{"compound": "ordered AuIn0.5Al0.5SSe", "space_group": "C2", "system": "(010) biaxial strain, ε_∥ = -3%, ε_⊥ = 0", "method": "r²SCAN", "remark": "doubtful: two programs disagree under PBEsol", "shortest Au–neighbor distance in the first coordination shell [Å]": 2.292, "longest center-to-vertex distance in the Au coordination polyhedron [Å]": 2.410}